Simulation summary

HfZrGe2As2 (P4mm) was studied in vdW-DF-cx, where its ΔEf equals -0.77 eV per atom.

TiPtCu (P-6m2) was studied in r²SCAN+SOC, where its ΔEf equals -0.53 eV per atom.

Ti3Pt3Ge2Pb (I-4m2) was studied in WC, where its ΔEf equals -0.75 eV per atom.

Within HSE06, ordered In0.4Ga0.2Al0.4P0.6Sb0.4 (Cm) is found to have a ΔEf of -0.38 eV per atom.

Within r2SCAN, KRbSe (Pnma) is found to have a ΔEf of -1.29 eV per atom.

Within PBEsol, Ba2SrO3 (Immm) is found to have a ΔEf of -2.69 eV per atom.

ordered Zn0.5Hg0.5S (Pmn2_1) was studied in AM05, where its ΔEf equals -0.44 eV per atom.

Within MACE-MPA-0 (machine-learned potential), Ag5Se (P-62m) is found to have a ΔEf of 0.03 eV per atom.

Within r2SCAN, BiIn4 (P-3m1) is found to have a ΔEf of 0.06 eV per atom.

Within PBEsol, AlMgGa4Ni6 (I4/mmm) is found to have a ΔEf of -0.43 eV per atom.

Cd4CsP2As (P4/mmm) was studied in PBEsol, where its ΔEf equals -0.20 eV per atom.

Within r2SCAN, Hg6S2Se3Te (P3m1) is found to have a ΔEf of -0.21 eV per atom.

Re2WS2Se4 (Cm) was studied in MS0 (remark: doubtful: it includes the strain energy of another functional's geometry), where its ΔEf equals -0.30 eV per atom.

WSrF6 (P312) was studied in LDA, where its ΔEf equals -3.12 eV per atom.

Within BLYP, ScLiO2 (I-42d) (remark: doubtful: it includes the strain energy of another functional's geometry) is found to have a ΔEf of -3.06 eV per atom.

In2At3 (I41/amd) was studied in vdW-DF-cx (remark: doubtful: it includes the strain energy of another functional's geometry), where its ΔEf equals -0.41 eV per atom.

Within PET-OMat-S (machine-learned potential), PtAuBi3 (P21/m) is found to have a ΔEf of -0.12 eV per atom.

ordered Sc3Pd2Al0.5In0.5 (I4/mmm) was studied in r2SCAN, where its ΔEf equals -0.79 eV per atom.

Fr2PIBr4 (I4mm) was studied in r2SCAN, where its ΔEf equals -1.25 eV per atom.

Within MS-PBEl, Pb3SiGe4 (Amm2) is found to have a ΔEf of 0.28 eV per atom.

Within LDA, AlZn3La2 (Cm) is found to have a ΔEf of -0.40 eV per atom.

Within SevenNet-0 (machine-learned potential), CuPtHf4 (P4/mmm) is found to have a ΔEf of -0.44 eV per atom.

antiperovskite ZnCo3C was studied in MACE-MPA-0 (machine-learned potential), where its ΔEf equals -0.03 eV per atom.

W2InCuO8 (C2/c) was studied in HSE06, where its ΔEf equals -1.81 eV per atom.